Computed values

According to r2SCAN0, layered hexagonal scandium(III) nitride has a theoretical smallest direct gap of 3.332 eV. In experiments on ScN (rock-salt, Fm-3m), the smallest direct gap is 2.1 eV.
According to r²SCAN, Mg$_2$ZnHgSTe$_3$ (Pmm2) has a lattice constant a of 4.374 Å, a lattice constant b of 8.936 Å, a lattice constant c of 6.103 Å, a density of 5.078 g/cm³, a mean distance to the nearest neighbour of 2.595 Å and a shortest distance from Zn to its first shell of neighbours of 2.500 Å.
At the GGA-PBE level, Cu$_2$AuAg (Pmm2) shows a volume of 15.2 Å³/atom.
According to GGA-PBEsol, CdZnTe2 (P3m1) (-0.75% uniaxial strain along [11-20]) has a volume of 30.7 Å³/atom.
According to GGA-PBEsol, Sc7InN8 (C2/m) (-1% biaxial strain in the (010) plane) has a theoretical smallest direct gap of 0.311 eV.
According to MACE-MPA-0 (machine-learned potential), InGaAs$_2$ (P$\bar{4}$m2) (at the lattice parameters of InGaP$_2$) has an elastic constant C44 of 40.22 GPa, a Poisson's ratio (Hill average) of 0.372, a longitudinal speed of sound in a polycrystal of 4.636 km/s, a transverse speed of sound in a polycrystal of 2.091 km/s and an elastic Debye temperature of 244.2 K.
At the GGA-PBE level, Sr$_2$HfTiO$_6$ (Fm$\bar{3}$m) ((111) plane strained biaxially by +1.6%) shows a hole mass (harmonic mean over directions) of 1.286 m_e, an energy relative to the unstrained cell of 6.173 meV/atom and a mean in-plane stress, positive in tension of 4.853 GPa.
At the GGA-PBEsol level, HgBeS$_2$ (P3m1) shows an elastic constant C13 of 50.14 GPa, an elastic constant C33 of 182.9 GPa and an elastic constant C44 of 28.53 GPa.
At the HSEsol level, KNa$_2$Cl$_3$ (Immm) (+1% axial strain in the [100] direction) shows a theoretical band gap of 6.26 eV.
At the GGA-PBEsol level, elemental iron (I4/mmm) ((001) plane strained biaxially by -1%) shows a net moment of 0.00 μB/atom. Measurements on Fe (bct, I4/mmm) find a saturation moment per atom of 2.2 μB (40 K, 0.8 nm film on MgO(001), Au capped, polarised neutron reflection).
At the GGA-PBEsol level, potassium bismuthate (Pm$\bar{3}$m) (at the lattice parameters of KNbO$_3$) (remark: doubtful) shows a density of states within about 0.2 eV of the Fermi level of 0.159 states/eV per atom and an elastic constant C11 of 476.3 GPa.
According to RPBE, hafnium titanate (I4$_1$/amd) has a theoretical band gap of 1.42 eV. Measurements on HfTiO4 (orthorhombic, Pbcn) find an optical gap of 3.42 eV (film, annealed, indirect allowed transition, XPS Hf:Ti 0.38:0.62, optical absorption).